Calculated properties

Au1 Ga1 S2 (Cc, No. 9) was studied in hybrid DFT (HSE06), where its calculated band-gap energy equals 2.1 eV. Cr1 Si2 V5 (P$\bar{4}$m2, No. 115) was studied in DFT (r2SCAN), where its calculated band-gap energy equals 0.0 eV. Within hybrid DFT (HSE06), Tm(OH)2Cl (Pnma) (remark: 4f levels left out) is found to have a calculated band-gap energy of 6.3 eV. SrMnF6 (R-3m) was studied in GW (G₀W₀@r²SCAN), where its calculated band-gap energy equals 6.5 eV. Within hybrid DFT (HSE06), Sc$_{2}$(SeO$_{3}$)$_{3}$·3H$_{2}$O (R3c, No. 161) is found to have a calculated band-gap energy of 6.3 eV. Within hybrid DFT (HSE06), Cs2MnTaS4 (Fddd) is found to have a calculated band-gap energy of 0.6 eV. Within DFT (r2SCAN), BaN2F (Pmmn) is found to have a calculated band-gap energy of 0.0 eV. Within DFT (r2SCAN), Ni1 Pd2 Pt7 Sb2 (Cmmm, No. 65) is found to have a calculated band-gap energy of 0.0 eV. Within hybrid DFT (HSE06), GeSi15 (P-1) is found to have a calculated band-gap energy of 1.1 eV. F6 Ho1 Na1 Rb2 (I4/m, No. 87) was studied in hybrid DFT (HSE06) (remark: 4f levels left out), where its calculated band-gap energy equals 8.9 eV. Within hybrid DFT (HSE06), YSbS3 (P21/m) is found to have a calculated band-gap energy of 1.4 eV. Within DFT (r2SCAN), Ag2 Cu1 In1 Se4 (I$\bar{4}$2m, No. 121) is found to have a calculated band-gap energy of 0.0 eV. Within hybrid DFT (HSE06), Ca1 Mn1 N4 Ta2 (Cmcm, No. 63) is found to have a calculated band-gap energy of 0.0 eV. Ge4 La2 Ni3 Sn1 (P$\bar{4}$m2, No. 115) was studied in hybrid DFT (HSE06), where its calculated band-gap energy equals 0.0 eV. Br6 Cl1 Os1 (C2/c, No. 15) was studied in r²SCAN+rVV10, where its calculated band-gap energy equals 0.5 eV. Cl2 Li4 O1 (I4/mmm, No. 139) was studied in hybrid DFT (HSE06), where its calculated band-gap energy equals 6.7 eV. Within r²SCAN+rVV10, KCd4Sb3 (R-3m) is found to have a calculated band-gap energy of 0.0 eV. Within hybrid DFT (HSE06), Cr2 O24 P6 Sn1 V3 (P1, No. 1) is found to have a calculated band-gap energy of 0.5 eV. C$_{11}$H$_{7}$Co$_{2}$N$_{3}$O$_{7}$ (P$\bar{1}$, No. 2) was studied in hybrid DFT (HSE06), where its calculated band-gap energy equals 3.8 eV. K1 O7 Si2 U1 (P4/mbm, No. 127) was studied in r²SCAN+U, where its calculated band-gap energy equals 2.7 eV. Within hybrid DFT (HSE06), SrMgBr4 (P2/m) is found to have a calculated band-gap energy of 4.9 eV. Ba1 O8 P2 Sb1 (P$\bar{3}$, No. 147) was studied in DFT (r2SCAN), where its calculated band-gap energy equals 0.5 eV. B1 Ca1 Er1 O4 (Pnma, No. 62) was studied in DFT (r2SCAN) (remark: 4f levels left out), where its calculated band-gap energy equals 5.0 eV. Co1 Pd1 V1 (C2/m, No. 12) was studied in DFT (r2SCAN), where its calculated band-gap energy equals 0.0 eV.